Calculated properties

[r²SCAN] WMoS2Se2 [P-6m2], neutral Se vacancy, under -1.5% of biaxial strain in the (0001) plane (on the ordered crystal's own axes), 24-atom cell, from the pure elements (remark: doubtful: it includes the strain energy of another functional's geometry): defect formation enthalpy ΔH_f = 2.21 eV
[PET-OMAD-S (machine-learned potential)] YC6 [P63/mmc], neutral vacancy on the C sublattice, carbon-rich, 42 atoms/cell: defect formation enthalpy ΔH_f = 2.05 eV